DFT results

Calculations on Zr(N(CH3)2) adsorbed on Si-terminated ZrSi2(021) (axes c < a < b) with rev-vdW-DF2 (remark: this method missed its lab check) yield a formation energy (against Zr(s), CH4(g), NH3(g) and H2(g)) of -0.01 eV.